First-principles data

* V3MoN4 (P-6m2): PBEsol phonon-limited resistivity at 300 K 10 μΩ cm
* Y<sub>2</sub>LaInO (P4/mmm), using the Y<sub>2</sub>ScInO cell parameters: PBEsol phonon-limited resistivity at 300 K 22 μΩ cm
* AuHf4N2S (P-6m2, No. 187): r2SCAN phonon-limited resistivity at 300 K 43 μΩ cm
* NbW<sub>2</sub>VC<sub>4</sub> (Cmm2): r2SCAN phonon-limited resistivity at 300 K 46 μΩ cm
* Zr<sub>2</sub>TiNiSi<sub>4</sub> (Pm): PBEsol phonon-limited resistivity at 300 K 72 μΩ cm
* V<sub>5</sub>W<sub>3</sub> (Cmmm), using the Ta<sub>5</sub>W<sub>3</sub> cell parameters: PBEsol phonon-limited resistivity at 300 K 33 μΩ cm
* Mo<sub>2</sub>CoP (Amm2): PBEsol phonon-limited resistivity at 300 K 52 μΩ cm
* LaYSbTe (R3m): r2SCAN phonon-limited resistivity at 300 K 22 μΩ cm